The band of the antisymmetric Hf-Cl stretch of Cl bonded to Hf (one mode per cell) at the reacting site after the step Zr-O-H* + HfCl4 → Zr-O-HfCl3* + HCl (earlier: ZrCl4 binds at O-H and loses Cl as HCl, then H2O replaces the grafted group's Cl with OH, releasing HCl (three times)) on (101)-oriented alpha-cristobalite SiO₂ with 4.9 Q3 Si-OH surface sites per nm² (slab model with a cell area of 1.6 nm²) was studied in GGA-PBEsol (remark: not checked against measurements; the product may have lower forms; less sure, as it couples to atoms that were held), where its infrared intensity per cell for polarization perpendicular to the surface equals 1.1 km/mol.

The band of the antisymmetric deformation of GeH3 bonded to Ge (2 modes per cell) at the reacting site after the step GeH4(g) → GeH3* + H* (at two bonded surface atoms (bare Ge and bare Ge)) on otherwise H-covered Si(110) (1.3 nm² cell) was studied in rev-vdW-DF2 (remark: not checked against measurements; the product may have lower forms), where its infrared intensity per cell for polarization perpendicular to the surface equals 2.4 km/mol.

Within r2SCAN+rVV10, the band of the symmetric N-H stretch of hydrogen-bonded NH2 bonded to Si (mixed with the antisymmetric N-H stretch of weakly hydrogen-bonded NH2 bonded to Si; one mode per cell) at the reacting site before the step N-H* + SiMe3(NMe2) → N-SiMe3* + HNMe2 on amorphous Si3N4 with 4.3 NH2 and 4.3 NH per nm² (1.2 nm² cell) (remark: not checked against measurements; one small patch, and a learned potential made the glass) is found to have an infrared intensity per cell for polarization perpendicular to the surface of 0.2 km/mol.

The band of the bend of OH bonded to Al and In (the higher in wavenumber of 2 such; one mode per cell) at the reacting site after the step O-AlCl2* + H2O → O-AlCl(OH)* + HCl (earlier: AlCl3 monomer binds at O-H and loses Cl as HCl) on amorphous InGaZnO₄ surface model (OH coverage = 6.9 nm⁻²) (slab model with a cell area of 1.2 nm²) was studied in GGA-PBEsol (remark: not checked against measurements; one small patch, and a learned potential made the glass; the product may have lower forms; rough, from few k-points), where its sum of the two in-plane components of the infrared intensity per cell equals 66 km/mol.